Computed values

We ran MACE-MPA-0 (machine-learned potential) on hexagonal TiVC<sub>2</sub> in No. 194 and found that its bulk modulus K is 327 GPa.